First-principles data

Task: estimate the DFT-r2SCAN result for amorphous Cu10P20Ta19Zr51 (remark: a learned potential made the glass).
Answer: density 8.185 g/cm³, ⟨CN⟩ 11.8, mean nearest-neighbour bond distance 3.002 Å and ΔEf -0.492 eV/atom

Q: What does DFT-r2SCAN give for amorphous Si0.55B0.45O1.775 (remark: a learned potential made the glass)?
A: The static k value is 3.78.

Task: estimate the r2SCAN with HSE06's shift result for amorphous SiAlOxNy (Si:Al = 72:28, O:N = 35:65) (remark: a learned potential made the glass).
Answer: theoretical optical band gap Eg from the Tauc plot 4.98 eV and n (λ = 633 nm) 1.858

Q: What does DFT-r2SCAN give for amorphous Ga83Hf17 oxide (remark: a learned potential made the glass)?
A: The static k value is 12.0.

Task: estimate the r2SCAN+rVV10 result for amorphous C53B47 at 2.710 g/cm³ (remark: a learned potential made the glass).
Answer: Young's modulus 435 GPa, ⟨CN⟩ 4.15, mean nearest-neighbour bond distance 1.611 Å, ΔEf 0.400 eV/atom and calculated pressure 8.9 GPa

Q: What does DFT-r2SCAN give for amorphous Ni49Fe40Hf11 (remark: a learned potential made the glass)?
A: The density is 9.502 g/cm³, the ⟨CN⟩ is 12.2, the mean nearest-neighbour bond distance is 2.588 Å and the ΔEf is -0.0650 eV/atom.

Q: What does DFT-r2SCAN give for amorphous B17C9Fe42Ni32 (remark: a learned potential made the glass)?
A: The density is 7.625 g/cm³, the ⟨CN⟩ is 11.6, the mean nearest-neighbour bond distance is 2.398 Å and the ΔEf is 0.0567 eV/atom.

Q: What does DFT-r2SCAN give for amorphous Al0.405Y0.36Si0.235O1.618 (remark: a learned potential made the glass)?
A: The formation energy E_f is -3.333 eV/atom.

Task: estimate the r2SCAN with HSE06's shift result for amorphous Se0.7Ge0.3 (remark: a learned potential made the glass; this method failed a lab check: Tauc gap, between like materials).
Answer: theoretical optical band gap Eg from the Tauc plot 1.70 eV

Q: What does r2SCAN with HSE06's shift give for amorphous SiYAlBOxNy (Si:Y:Al:B = 46:25:23:6, O:N = 70:30) (remark: a learned potential made the glass)?
A: The theoretical optical band gap Eg from the Tauc plot is 4.96 eV and the n (λ = 633 nm) is 1.844.

Q: What does r2SCAN+rVV10 give for amorphous B0.39La0.3Si0.26P0.05O1.68 (remark: a learned potential made the glass)?
A: The density is 3.815 g/cm³, the Young's modulus is 65.6 GPa, the average number of nearest neighbors per cation is 4.70, the mean nearest-neighbour bond distance is 1.994 Å and the ΔEf is -3.07 eV/atom.

Task: estimate the DFT-r2SCAN result for amorphous B6Co87Hf7 (remark: a learned potential made the glass).
Answer: density 9.487 g/cm³, ⟨CN⟩ 12.4, mean nearest-neighbour bond distance 2.517 Å and ΔEf 0.0247 eV/atom